DFT results

| Formula | Symmetry | System | Functional | Remark | Volume per atom [Å³ per atom] |
|---|---|---|---|---|---|
| BaScPdCd | R3m | - | hybrid DFT (HSE06) | - | 29.9 |
| MgTi2O4 | Fd-3m, No. 227 | uniaxial strain ε = -1% along [001] | r²SCAN-L | - | 10.8 |
| InAl3Sb4 | P3m1, No. 156 | +2% (11-20) biaxial strain | DFT-PBEsol | - | 31.3 |
| Y2VAsO8 | I-4m2, No. 119 | - | PET-OMAD-S (machine-learned potential) | - | 13.2 |
| ScInAl2N4 | C2/m, No. 12 | under 2 GPa pressure | DFT-PBEsol | - | 10.0 |
| Sn2Ge3S2Se3 | R3m, No. 160 | uniaxial strain ε = -1.5% along [0001] | HSEsol | - | 22.7 |
| Zr2N2Te | P6_3/mmc, No. 194 | - | DFT-PBEsol | - | 16.3 |
| NbWGe2Si2 | C2/m | - | HISS | - | 14.5 |
| Ta6Cd3Ag | Amm2 | - | DFT-PBEsol | - | 18.3 |
| ScIr2Ga4 | R-3m | - | r²SCAN+SOC | - | 16.0 |
| Ca2Ag3La | P4/mmm, No. 123 | - | DFT-PBEsol | - | 24.8 |
| MgSc2GeO6 | R3, No. 146 | - | DFT-PBEsol | - | 10.6 |
| Mg2Zn3CdSe4Te2 | P1, No. 1 | - | DFT-PBEsol | - | 26.4 |
| ZnTiIrGa | F-43m, No. 216 | - | DFT (r2SCAN) | - | 14.4 |
| HfZrSi2O8 | I-4 | +2.4% biaxial strain in the (001) plane | optPBE-vdW | - | 10.3 |
| V3C2N | Immm, No. 71 | +0.5% (001) biaxial strain | HISS | - | 8.5 |
| ZrTiSi | P-62m | - | DFT (r2SCAN) | - | 17.6 |
| Pt3Cu2 | P-3m1, No. 164 | - | SevenNet-l3i5 (machine-learned potential) | - | 14.3 |
| SrZn2Pd3 | P6/mmm, No. 191 | - | r²SCAN+SOC | - | 18.2 |
| Bi2O2Te | I4/mmm, No. 139 | -1.6% (001) biaxial strain | DFT (r2SCAN) | - | 20.0 |
| MnPt2 | Immm, No. 71 | - | DFT (r2SCAN) | not the ground state | 15.1 |
| SrCaHg2Sn2 | P3m1, No. 156 | - | DFT-PBEsol | - | 26.7 |
| ScNbGe | P4/nmm, No. 129 | - | rev-vdW-DF2 | - | 19.0 |
| Cu2CdSiSTe2Se | Cm, No. 8 | - | hybrid DFT (HSE06) | - | 24.5 |